First-principles data

Calculations on YbAuAs (space group P63/mmc) with DFT-r2SCAN yield an atomic volume of 21.7 Å^3/atom.
Experimentally, CrKCl3 (phase not stated) has a formation enthalpy of -203.7 kcal/mol, or -1.767 eV/atom. Calculations on CrKCl$_{3}$ (space group P2$_{1}$/c) with r²SCAN+rVV10 yield a formation energy of -1.83 eV/atom.
With r²SCAN+rVV10, we obtain for SrMnBeAs2 (space group P4/nmm) an atomic volume of 19.9 Å^3/atom.
With DFT-HSE06, we obtain for TlAgF2 (space group Fm-3m) a formation energy of -1.29 eV/atom.